Simulation summary

r2SCAN meta-GGA run on LuFe4As2 in P4_2/mnm finished: B0 = 129 GPa
r2SCAN meta-GGA run on BeSiBN3 in C222 finished: B0 = 286 GPa
r2SCAN meta-GGA run on ZnMoN2 in R3m finished: B0 = 259 GPa
r2SCAN+U run on Cu2Co3O5 in P-3m1 finished: B0 = 177 GPa